r2SCAN meta-GGA predicts that tetragonal Sc5AgIn4 (P4/mmm, #123) has a perceptual lightness L* of 75, an a* value of 0.00, a color parameter b* of -1 and a C* of 1. r2SCAN meta-GGA predicts that Zr3Fe2 (P4/mmm) has a V/N of 18 Å3/atom. r2SCAN meta-GGA gives monoclinic La2Ag7Al3 (P2/m, #10) a second-order elastic constant C46 of -0.3 GPa. When RhAsSe (pyrite-type derivative) is measured, the density is 8.16 g/cm³ (298 K, X-ray density). r2SCAN meta-GGA gives orthorhombic RhAsSe (Pca21, #29) a shear modulus of 91.1 GPa, a modulus of elasticity of 225 GPa, a ν of 0.24, a crystal density of 8.01 g/cm3, a bulk modulus of 142 GPa and a universal anisotropy index A^U of 0.26. r²SCAN+rVV10 predicts that Ba6Sb3P (P21/c) has a number of electrons in occupied 5p states per Ba atom of 6.0, an occupied Ba 5p band center relative to the valence band maximum of -13.21 eV, a number of electrons in occupied 5s states per Sb atom of 1.8, an occupied Sb 5s band center relative to the valence band maximum of -7.47 eV, a number of electrons in occupied 5p states per Sb atom of 4.9 and an occupied Sb 5p band center relative to the valence band maximum of -0.64 eV. r²SCAN+U shifted to the HSE06 gap predicts that triclinic BaLaBiNiO6 (P1, #1) has a calculated E_onset − Eg of 0.70 eV, a direct absorption onset at α = 10 μm⁻¹ of 3.09 eV, an α_dir(589 nm) of 0.15 per μm and a η_max of an ideal 0.5 μm thick solar cell (direct transitions only) of 10.6 %. r²SCAN+rVV10 predicts that orthorhombic RbPb2PuCl8 (Pmmm, #47) has a Pu atomic magnetic moment μ(Pu) of 4.78 Bohr magnetons. r²SCAN+rVV10 predicts that monoclinic PaSbS4 (C2/m, #12) has a mean Bader effective charge QB of Pa of 2.32 e, a mean Bader effective charge QB of Sb of 1.33 e and a mean Bader effective charge QB of S of -0.91 e. HSE06 hybrid DFT predicts that orthorhombic TlSn2SbO8 (Cmmm, #65) has a calculated minimum direct band gap of 2.06 eV, a calculated band gap including spin-orbit coupling of 1.71 eV and a calculated minimum vertical band gap in the presence of SOC of 2.08 eV. r2SCAN meta-GGA predicts that Er5Ge3C (P63/mcm) has a worst-axis resistivity scaling figure of merit ρ0 × λ of 63.6 ×10⁻¹⁶ Ω m². r2SCAN meta-GGA gives rhombohedral PrAu3Al7 (R-3c, #167) a number of electrons in occupied 5d states per Pr atom of 2.5, an occupied Pr 5d band center relative to the Fermi level of -2.53 eV, a number of electrons in occupied 5d states per Au atom of 9.5, an occupied Au 5d band center relative to the Fermi level of -6.02 eV, a number of electrons in occupied 3p states per Al atom of 2.2 and an occupied Al 3p band center relative to the Fermi level of -3.71 eV. r2SCAN meta-GGA gives cubic SrY3Co (Pm-3m, #221) a reflectance at 450 nm of 56 %, a reflectance at 550 nm of 52 %, a reflectance at 633 nm of 56 % and a reflectance at 650 nm of 58 %. r2SCAN meta-GGA gives tetragonal CaScP (I4/mmm, #139) a Re εr at 633 nm wavelength of 5.9 and an absorptive part ε2 of the complex permittivity for 633 nm light of 4.6. r2SCAN meta-GGA gives tetragonal Ca5Cu2In (I4/mcm, #140) a second-order elastic constant C11 of 48.9 GPa, a second-order elastic constant C12 of 30.0 GPa, a second-order elastic constant C13 of 23.2 GPa, a second-order elastic constant C33 of 48.2 GPa, a second-order elastic constant C44 of 18.1 GPa and a second-order elastic constant C66 of 24.9 GPa. r2SCAN meta-GGA predicts that tetragonal Ba2Pt4In3Bi (P-4m2, #115) has an average QTAIM atomic volume of Ba of 26.1 Å3, an average QTAIM atomic volume of Pt of 27.9 Å3, an average QTAIM atomic volume of In of 20.2 Å3 and an average QTAIM atomic volume of Bi of 25.7 Å3. r2SCAN meta-GGA predicts that trigonal CsIrZnH6 (P312, #149) has a number of electrons in occupied 1s states per H atom of 1.3 and an occupied H 1s band center relative to the valence band maximum of -3.15 eV.